We ran evGW0 on tetragonal silicon disulfide [I-42d] and found that its calculated band gap is 4.85 eV. We ran r2SCAN meta-GGA on Nb14S5 [Pnma] and found that its calculated band gap is 0.00 eV. We ran r²SCAN+rVV10 on Li<sub>3</sub>Ga<sub>7</sub> [R-3m] and found that its calculated band gap is 0.00 eV. When samarium aluminate perovskite is calculated with HSE06 hybrid DFT (remark: 4f levels left out), the calculated band gap is 6.19 eV. When Ag24FeP7Te32 [P1] is calculated with r²SCAN+rVV10, the calculated band gap is 0.00 eV. When NaPt<sub>2</sub>Se<sub>3</sub> [P6<sub>3</sub>mc] is calculated with r²SCAN+rVV10, the calculated band gap is 1.14 eV. When Ag<sub>16</sub>In<sub>8</sub>B<sub>8</sub>SeS<sub>31</sub> [P1] is calculated with r2SCAN meta-GGA, the calculated band gap is 1.43 eV. When Ca<sub>7</sub>Nb<sub>8</sub>VF<sub>48</sub> [P-1] is calculated with HSE06 hybrid DFT, the calculated band gap is 1.88 eV. When Ag<sub>4</sub>ZrSe<sub>4</sub> [I-42m] is calculated with HSEsol, the calculated band gap is 1.83 eV. When Sn<sub>3</sub>GeO<sub>5</sub> [Cc] (no spin) is calculated with r²SCANh, the calculated band gap is 2.56 eV. We ran r²SCANh on Ag24BiO4(PO4)7 [I23] and found that its calculated band gap is 0.80 eV. We ran HSE06 hybrid DFT on Be2GeSiAs4 [I-4] and found that its calculated band gap is 1.25 eV. When Cs<sub>2</sub>SiSe<sub>4</sub> [C2/m] is calculated with r2SCAN meta-GGA, the calculated band gap is 2.30 eV. When SrLaMnNbO6 [Pc] is calculated with r2SCAN meta-GGA, the calculated band gap is 1.75 eV. We ran DD-RSH-CAM with spin-orbit coupling on Mg<sub>2</sub>Sn<sub>2</sub>As<sub>3</sub>P [C2] and found that its calculated band gap is 1.58 eV. When Mg<sub>2</sub>Ga<sub>2</sub>Se<sub>3</sub>S<sub>2</sub> [P-3m1] is calculated with HSE06 hybrid DFT, the calculated band gap is 1.59 eV.